DFT-r2SCAN predicts that a neutral Ir vacancy in CaIr2In7 (I4/mmm) (30-atom cell, from the pure elements) has a ΔEf of 0.8 eV.
r2SCAN+SOC gives neutral antisite As on the Zn sublattice in lanthanum gold zinc arsenide LaAuZnAs2 (P3m1, no. 156) (45-atom supercell, referenced to the pure elements) (remark: doubtful: it includes the strain energy of another functional's geometry) a ΔEf of 1.8 eV.
MACE-MPA-0 (machine-learned potential) predicts that neutral antisite Ge on the Sn sublattice in SnGeBi2Te5 (R3m, no. 160) (36-atom supercell, referenced to the pure elements) (remark: doubtful: it includes the strain energy of another functional's geometry) has a ΔEf of 0.3 eV.
rev-vdW-DF2 gives a neutral In vacancy (site 1 of 2) in Pd-Au-In compound Pd12AuIn3 (P4/mmm, no. 123) (32-atom supercell, referenced to the pure elements) (remark: doubtful: it includes the strain energy of another functional's geometry) a ΔEf of 3.1 eV.